Simulation summary

[HSE06 on r²SCAN geometries] amorphous InGaO_x (In/Ga = 1/1), Ga atom (bonded to 5 O; 3.82 Å from the defect) at an O vacancy with one H 3.7 Å away (charge -1; as H on metal; the missing O was bonded to 1 In and 2 Ga; the metals nearest to the vacant site are In at 1.5 Å, In at 2.0 Å, In at 2.4 Å, In at 3.3 Å and Ga at 3.3 Å) (remark: such values missed their lab check; a learned potential made the glass; it may ionize in a larger cell; metals trap two of the electrons, and in HSE06 such forms are almost never as stable as charge +1): nuclear quadrupole coupling constant C_Q of ⁷¹Ga = -10.2 MHz
[PBE0-D3(BJ) on r²SCAN+rVV10 geometries] glassy GeO2, one H2 molecule, lowest-energy solute site in one amorphous cell, centred 3.01 Å from the nearest atom of the solute-free host, minimum solute–host separation r(H–O) = 2.75 Å (remark: not checked against measurements; a learned potential made the glass): ΔE_sol (free gas → dissolved state, negative if exothermic) = -0.17 eV
[TASK] O vacancy with 2 H atoms added near the interface between Al2O3 and In0.5Ga0.5As(110), within the amorphous Al2O3 network, 0.3 Å beyond interface 1, where the upper (110) surface of In0.5Ga0.5As joins it (remark: one site in one model; shallow levels aren't counted; includes a wider rearrangement of the stack): stable charge state across the In0.5Ga0.5As band gap = 2 e
[harmonic transition-state theory on r²SCAN+rVV10//rev-vdW-DF2] surface step Co(CH2CHCH2)(CO)3(ads) → Co(CO)3(ads) + CH2CHCH2(ads) on Co/Si-terminated CoSi(100) with a preadsorbed H coverage of 15.4 nm⁻², supercell area of 1.56 nm² (remark: the same calculation in rev-vdW-DF2 missed its lab check on clean surfaces' barriers; DFT didn't follow the whole path; the slab's lower magnetic state isn't used; may be too fast, as any rise to the separated fragments isn't counted): log10 of the reactive sticking probability at 300 °C, assuming no blocking by the layer = -4.0
[BEEF-vdW on rescaled rev-vdW-DF2 geometries] subsurface interstitial N under the Mo(111) surface, the most weakly bound atom of an adsorbed layer of 5.8 N atoms/nm² (3 per cell), with the others left on the surface, most stable site 2.15 to 4.3 Å deep (remark: the same calculation in rev-vdW-DF2 missed its lab check on pure metals): E_rel with respect to N_ads = 1.60 eV
[CCSD(T)//ωB97X-D3(BJ)] gas-phase dissociative ionization e⁻ + SiCpF3 → SiCpF2 + F⁺ + 2 e⁻ (remark: not checked against measurements): 0 K thermochemical limit for the reaction = 24.36 eV
[DFT-r2SCAN] amorphous Ga-Zn oxide (Ga:Zn = 2:1), Ga atom (bonded to 4 O and 1 H; to 5 O without the defect; 1.76 Å from the defect) at interstitial H (charge -1; as H on metal; nearest metals Ga at 1.7 Å, Ga at 1.8 Å, Zn at 2.7 Å, Zn at 3.0 Å and Ga at 3.1 Å) (remark: not checked against measurements; a learned potential made the glass; usually not the lowest form at this charge; without the cell's charged background, about 0.2 eV higher per unit of positive charge; with the core hole its sign may differ): initial-state contribution to the Ga 1s binding energy shift from the average over Ga atoms in the defect-free film = -0.17 eV, ΔE_B(Ga 1s, initial state) with respect to the same site in the defect-free cell = -0.34 eV
[DD-RSH-CAM] Al4AsSb3 [P-43m, No. 215], W interstitial defect, chemically ordered alloy (remark: a lower state may be missing; this method missed its lab check on levels): E_ZPL (hole capture, initial charge 0) = 0.78 eV, relaxation energy E_rel (hole capture, initial charge 0) = 0.11 eV, mean phonon energy of the q → q + 1 hole-capture transition with q = 0 = 36 meV, lower bound on the electron–phonon coupling strength (Huang–Rhys S) for hole capture at defect charge 0 = 3.1, ΔE_b (classical, nonradiative hole capture, q = 0) = 1.00 eV, peak emission energy E_em for hole capture at charge 0 (if radiative) = 0.67 eV
[r²SCAN on HSE06 geometries] β-gallium(III) oxide, pair made of a Li dopant on a Ga site and a Sn dopant on a Ga site, charge 0, spin 1/2, on the Ga site with 6 O at a mean 2.00 Å and the Ga site with 6 O at a mean 2.00 Å, about C1 symmetry, nucleus: O with 3 Ga at 1.84 to 1.96 Å, 2.98 Å from the atom with the most spin (remark: in a test radical the isotropic part was over 25% off the all-electron value): isotropic ¹⁷O HFCC = -8.65 MHz, axial component of the ¹⁷O hyperfine tensor, (A∥ − A_iso)/2 = -7.39 MHz
[PBEsol on HSE06 geometries] β-silicon nitride, pair made of a C dopant on a Si site and a Ti dopant on a Si site, charge +1, spin 1/2, about C1 symmetry, nucleus: Si with 4 N at 1.72 to 1.73 Å, 1.72 Å from the atom with the most spin, the lower in isotropic coupling's size of 2 such (remark: the isotropic part lacks core polarization): isotropic HFCC of ²⁹Si = 23.6 MHz, b(²⁹Si) (A∥ = a + 2b) = 0.76 MHz
[rev-vdW-DF2] Si(111) with every atop Si site capped by one H atom, ordered monolayer of the alkene C8H7F9 (Si-H* + R-CH=CH2 → Si-CH2CH2R*, R = 1H,1H,2H,2H-perfluorohexyl), Γ = 2.23 molecules nm⁻², 2/cell (remark: this kind of calculation missed its lab check; such tilts were far too large): average angle between the molecular tails and the surface normal = 64 degrees
[r²SCAN+rVV10] a shorted capacitor of polar (Pca21) Hf0.5Zr0.5O2 (001) between Mo(110) electrodes, 8 cation planes thick, ordered alloy, bcc Mo strained to fit the film, abrupt single-domain model, polarization counted from cubic fluorite, with Ru in place of the metal of the electrode's first plane at its top interface, polarized away from the top interface, at the interface that the polarization points away from (remark: not checked against measurements): interface distance d from the film's terminal cations to the electrode's first atomic layer = 2.81 Å, corrugation of the electrode plane nearest the film = 0.36 Å, Bader charge per unit area of the electrode half nearer the interface = 1.61 e/nm², average net Bader charge of the outermost O in the film = -1.17 e, signed distance from the film's outermost cation plane to its outermost oxygen atom (outward positive) = 1.30 Å
[DFT-PBEsol] monoclinic (P21/c) Hf0.5Zr0.5O2 with Tb on 6.25% of the cation sites and compensating vacancies on 1.56% of the O sites, stress-free, one quasi-random Hf15Zr15Tb2O63 cell (remark: not checked against measurements; 4f levels left out): calculated energy gap (counting any defect levels) = 3.72 eV
[DFT-r2SCAN] amorphous InZnO_x (In/Zn = 1/2), Zn atom (bonded to 4 O; to 5 O without the defect; 3.44 Å from the defect) at interstitial H (charge -1; as a hydroxyl; nearest metals Zn at 2.4 Å, Zn at 2.4 Å, In at 2.6 Å, In at 2.7 Å and Zn at 2.7 Å) (remark: not checked against measurements; a learned potential made the glass; it may ionize in a larger cell; metals trap two of the electrons, and in HSE06 such forms are almost never as stable as charge +1; includes a lasting rearrangement of the glass; without the cell's charged background, about 0.2 eV higher per unit of positive charge; with the core hole its sign may differ): initial-state contribution to the Zn 1s binding energy shift from the average over Zn atoms in the defect-free film = -0.04 eV, ΔE_B(Zn 1s, initial state) with respect to the same site in the defect-free cell = -0.20 eV
[DFT-r2SCAN] single H trapped in an O vacancy in amorphous In2O3 (150-atom models), charge 0, H coordinated by 2 In (2.00 Å, 2.03 Å), nearest-neighbour O of H at 2.63 Å (remark: a learned potential made the glass): Bader charge of H = -0.50 e
[transition-state theory with Eckart tunneling on r²SCAN-D4//ωB97X-D3(BJ)] gas-phase oxidative-addition pathway from Rh(CH2CHCH2)(CO) + N2H4 to Rh(CH2CHCH2)(NH2)2(CO) (remark: the same calculation in ωB97M-V missed its lab check on rates; spin-contaminated; may be far slower at low pressure): log10(k_∞/cm³ molecule⁻¹ s⁻¹) at 100 °C = -16.7, log10(k_∞/cm³ molecule⁻¹ s⁻¹) at 200 °C = -16.3, log10(k_∞/cm³ molecule⁻¹ s⁻¹) at 300 °C = -15.9, log10(k_∞/cm³ molecule⁻¹ s⁻¹) at 400 °C = -15.6
[rev-vdW-DF2] Ru(EtCp)2 adsorbed on Ru(10-15) precovered with 5.9 CO per nm², supercell area of 1.69 nm² (remark: an adsorbate's ring lies on the surface, and has nearly left its metal): total net Bader charge summed over the adsorbate atoms = 0.20 e, work function change upon adsorption, ΔΦ = -1.48 eV, highest harmonic vibrational frequency of the adsorbate = 3173 cm⁻¹
[r²SCAN+rVV10] MFM capacitor at 0 V (ferroelectric: tetragonal P4mm PbTiO3 (001), both electrodes: Rh (001)), 16 cation planes thick, ending in TiO2 below and PbO above, fcc Rh strained to fit the film, abrupt single-domain model, polarized toward the top interface, at the interface that the polarization points toward (remark: not checked against measurements): areal density of Pb(film)–Rh(electrode) contacts = 6.6 per nm², d_min(Pb_film–Rh_electrode) = 2.65 Å, mean separation of film Pb and electrode Rh atoms in contact across the interface = 2.65 Å
[PBEsol on r²SCAN geometries] Li substituted at the Ta position in non-crystalline Ta50C25N25, mean of the per-site values (remark: not checked against measurements; a learned potential made the glass): substitution energy relative to bulk Li and bulk Ta = 0.90 eV
[PBEsol on r²SCAN geometries] Be substituted at the W position in non-crystalline W50Si20N30, mean of the per-site values (remark: not checked against measurements; a learned potential made the glass; some hops differ from the host atom's; only 1 site gave a value; sites were chosen for an easy hop of the host's atom): binding energy with an adjacent tungsten vacancy, positive when binding is favorable = 0.03 eV, Q − Q_self for the vacancy hop, with W as the self-diffusing atom (barrier difference less binding) = -1.66 eV
[optB88-vdW//rev-vdW-DF2] Si3H8 adsorbed on Si-terminated tetragonal MoSi2(112) precovered with 5.6 I per nm², 1.24 nm² cell (remark: the same calculation in rev-vdW-DF2 missed its lab check on clean surfaces; the surface itself rearranges; the search may have missed a lower arrangement of the layer): adsorption energy, with more negative values meaning stronger binding = -0.59 eV, ΔΔE_ads vs. clean surface (positive = weaker binding) = 0.05 eV
[ωB97X-D3(BJ)] gaseous Zr(CH3O)4: permanent dipole moment = 0.01 D
[RPBE on rescaled r²SCAN geometries] Ni2Si [Pnma], free-standing 1.05 nm thick (001) film, 18 atomic layers, both faces Ni-terminated and cut 0.64 Å above the next Si layer, 300 K, current along [010] (remark: not checked against measurements): ballistic conductance normalised to width = 7.28 G₀/nm, Sharvin conductance per unit area = 0.526 ×10¹⁵ S/m², ballistic conductance per unit area relative to bulk = 0.816, conductivity relative to bulk at the same constant relaxation time = 0.635
[a mean-field microkinetic model on r²SCAN+rVV10//rev-vdW-DF2 (worse than guessing on published processes)] W grown on W(110) by thermal Cp2WH2/CH3CH2OH ALD, doses: 10 Pa for 2 s then 100 Pa for 10 s, with 5 s purges (remark: this model missed its lab check; the precursor already loosens a ligand as it lands; the model has no sink for the precursor's carbon, so any that stays limits growth; no growth of W, with solid C favoured; that may be false, as this functional puts deposition too far uphill): net growth per cycle of tungsten at a deposition temperature of 100 °C = 0.00 atoms/nm², net growth per cycle of tungsten at a deposition temperature of 200 °C = 0.00 atoms/nm², net growth per cycle of tungsten at a deposition temperature of 300 °C = 0.00 atoms/nm², net growth per cycle of tungsten at a deposition temperature of 400 °C = 0.00 atoms/nm²